Computed values

crystal, symmetry, case, method, result
ZnIn₂Ba₃, "P4/mmm, tetragonal", -, GGA-PBEsol, B_0 25 GPa
CsK2Cu3As2, R-3m, at 2 GPa, HSE, calculated smallest valence-to-conduction band gap at the same k-point 1.932 eV
ZrAuInCl₆, "P3m1, trigonal", -, SCAN, m_e* 0.64 m_0
Ru₂HfP₂, "I4/mmm, tetragonal", -, LDA, DOS within ~0.2 eV of E_F 0.333 states/eV per atom
RuWV₂Ta₂, "P4mm, tetragonal", -, r²SCAN, V/N 15.2 Å³ per atom
ordered Ga₀.₂Sc₀.₈N, "I4̄, tetragonal", -, HSE06+BSE, exciton binding energy (lowest direct state) 0.312 eV; n at 589 nm including e–h interaction 2.643
SO2, Aea2, -, rev-vdW-DF2, calculated energy gap 2.54 eV
AlW₂C, "P6₃/mmc, hexagonal", -0.75% (101̄0) biaxial strain, r²SCAN, DOS within ~0.2 eV of E_F 0.572 states/eV per atom; strain energy E_s 1.802 meV per atom; mean in-plane stress σ_∥ (positive = tensile) -3.242 GPa
ordered AlP₀.₆Sb₀.₄, "R3m, rhombohedral", in the unit cell of Ga₅P₃Sb₂, PBEsol0, calculated energy gap 1.25 eV
AgTi₂ZrN, "P4/mmm, tetragonal", "uniaxial ε_[110] = +2%, ε_⊥ = 0", r2SCAN+D3(BJ)+SOC, calculated energy gap 0.00 eV
ScInN2, P4/nmm, -, r²SCAN, m_e* 0.35 m_0
Hf₃CuN₄, "Pm3̄m, cubic", -, HSE, wavenumber of the lowest-lying optical phonon at the Brillouin zone centre (negative if imaginary) 97.37 1/cm